Computed values

Compound & Symmetry & Functional & Result \\
\hline
VNi6Pd & P4/mmm & r2SCAN & Ni–Ni nearest-neighbor distance 2.45 Å; closest V–Ni contact distance 2.46 Å; closest Ni–Pd contact distance 2.54 Å \\
C$_8$H$_{16}$N$_2$O$_2$ & P2$_1$/c, No. 14 & r²SCAN+rVV10 & closest H–N contact distance 1.02 Å; closest C–H contact distance 1.09 Å; closest C–O contact distance 1.24 Å \\
Rh2Pt & P-3m1 & r2SCAN & Rh–Rh nearest-neighbor distance 2.65 Å; Pt–Pt nearest-neighbor distance 2.72 Å \\
LiPd6Pt & Fm-3m & r2SCAN & closest Li–Pd contact distance 2.74 Å; closest Pd–Pt contact distance 2.74 Å \\
NaYbIrH6 & F-43m & r2SCAN & closest Ir–H contact distance 1.67 Å; closest Na–H contact distance 2.52 Å; closest Yb–H contact distance 2.52 Å \\
C$_{11}$H$_{10}$Cl$_2$CuIN$_2$S$_2$ & P$\bar{1}$, No. 2 & r²SCAN+rVV10 & closest Cu–I contact distance 2.61 Å \\
La$_3$Ir$_2$Cu$_2$Ge$_4$ & Immm, No. 71 & r2SCAN & closest Cu–Ge contact distance 2.39 Å; closest Ir–Ge contact distance 2.51 Å; closest La–Cu contact distance 3.21 Å; closest La–Ge contact distance 3.22 Å \\
TlLuBeF6 & P21/m & r2SCAN & closest Be–F contact distance 1.53 Å; closest Lu–F contact distance 2.20 Å; closest Tl–F contact distance 2.80 Å \\
C$_{14}$H$_4$O$_6$ & P2$_1$/c, No. 14 & r²SCAN+rVV10 & closest C–H contact distance 1.08 Å; closest C–O contact distance 1.20 Å; C–C nearest-neighbor distance 1.38 Å \\
K$_2$SnGeCl$_6$ & R3, No. 146 & r²SCAN+rVV10 & closest Ge–Cl contact distance 2.40 Å; closest Sn–Cl contact distance 2.57 Å; closest K–Cl contact distance 3.12 Å \\
Rb$_3$KW$_2$S$_8$ & P$\bar{3}$m1, No. 164 & r²SCAN+rVV10 & closest W–S contact distance 2.16 Å; closest K–S contact distance 2.98 Å; closest Rb–S contact distance 3.26 Å \\
PdBiSb & F$\bar{4}$3m, No. 216 & r²SCAN+rVV10 & closest Pd–Bi contact distance 2.89 Å; closest Pd–Sb contact distance 2.89 Å \\
Y3ScGa2 & Ibam & r2SCAN & closest Sc–Ga contact distance 2.95 Å; closest Y–Ga contact distance 3.00 Å \\
Sr$_2$RhIr & Cm, No. 8 & r²SCAN+rVV10 & closest Rh–Ir contact distance 2.45 Å; closest Sr–Ir contact distance 3.18 Å; closest Sr–Rh contact distance 3.18 Å \\
VFe2Zn & Fm-3m & r2SCAN & closest Fe–Zn contact distance 2.54 Å; closest V–Fe contact distance 2.54 Å \\
Sc$_4$IrPd$_3$ & P4/mmm, No. 123 & r2SCAN & closest Sc–Ir contact distance 2.80 Å; closest Sc–Pd contact distance 2.84 Å \\
BaCaAl4 & P-3m1 & r2SCAN & Al–Al nearest-neighbor distance 2.82 Å; closest Ca–Al contact distance 3.33 Å; closest Ba–Al contact distance 3.43 Å \\
C$_{20}$H$_{18}$N$_4$O$_{15}$P$_2$V$_4$ & P$\bar{1}$, No. 2 & r²SCAN+rVV10 & closest H–O contact distance 1.00 Å; closest H–C contact distance 1.08 Å; closest N–C contact distance 1.33 Å; closest P–O contact distance 1.51 Å; closest V–O contact distance 1.59 Å \\
Sr$_3$Mg$_2$Cu$_2$Sb$_4$ & P$\bar{3}$m1, No. 164 & r²SCAN+rVV10 & closest Cu–Sb contact distance 2.64 Å; closest Mg–Sb contact distance 2.81 Å; closest Sr–Sb contact distance 3.34 Å \\
ordered YSb$_{0.25}$As$_{0.75}$ & Cmmm, No. 65 & r²SCAN+rVV10 & closest Y–As contact distance 2.89 Å; closest Y–Sb contact distance 3.01 Å \\
Nb$_{12}$MoAl$_3$ & Pmmm, No. 47 & r2SCAN & Nb–Nb nearest-neighbor distance 2.52 Å; closest Nb–Mo contact distance 2.88 Å; closest Nb–Al contact distance 2.89 Å \\
ordered BaGa$_{1.5}$Al$_{2.5}$ & Ibam, No. 72 & r2SCAN & closest Ga–Al contact distance 2.66 Å; closest Ba–Ga contact distance 3.43 Å \\
Y3Ni4Sn2Si2 & Immm & r2SCAN & closest Ni–Si contact distance 2.29 Å; closest Ni–Sn contact distance 2.63 Å; closest Y–Si contact distance 2.98 Å; closest Y–Ni contact distance 3.00 Å \\
La$_3$Pt$_2$Ge$_4$ & C2/m, No. 12 & r2SCAN & closest Pt–Ge contact distance 2.46 Å; closest La–Ge contact distance 3.23 Å \\
Ca$_4$In$_2$O & I4$_1$/amd, No. 141 & r2SCAN & closest Ca–O contact distance 2.34 Å; In–In nearest-neighbor distance 3.24 Å \\
VRuRh$_4$ & Cmmm, No. 65 & r2SCAN & closest V–Rh contact distance 2.63 Å; closest Ru–Rh contact distance 2.64 Å \\
perovskite-type HoRh$_3$B & - & r2SCAN & closest Rh–B contact distance 2.08 Å; closest Ho–Rh contact distance 2.94 Å \\
ZnFe$_2$(PO$_4$)$_2$ & C2/c, No. 15 & r²SCAN+U & closest P–O contact distance 1.52 Å; closest Fe–O contact distance 1.97 Å; closest Zn–O contact distance 2.05 Å \\
SrMnAsO$_6$ & P312, No. 149 & r²SCAN+U & closest As–O contact distance 1.83 Å; closest Mn–O contact distance 1.87 Å; closest Sr–O contact distance 2.52 Å \\
Li$_2$ThSnBr$_8$ & P$\bar{1}$, No. 2 & r²SCAN+rVV10 & closest Li–Br contact distance 2.49 Å; closest Th–Br contact distance 2.81 Å; closest Sn–Br contact distance 2.92 Å \\
Sr$_4$PbO$_6$ & R$\bar{3}$c, No. 167 & r2SCAN & closest Pb–O contact distance 2.20 Å; closest Sr–O contact distance 2.50 Å \\
NaCuSc$_2$Se$_4$ & Cmcm, No. 63 & r2SCAN & closest Cu–Se contact distance 2.39 Å; closest Sc–Se contact distance 2.69 Å; closest Na–Se contact distance 2.95 Å \\